DFT results

γ-TiCu, sheared by +2.25% between the [110] and [001] axes; r²SCAN; mean distance to the closest neighbouring atom: 2.549 angstrom; shortest Ti–neighbor distance in the first coordination shell: 2.593 angstrom; maximum first-shell Ti–neighbour separation r_max: 3.147 angstrom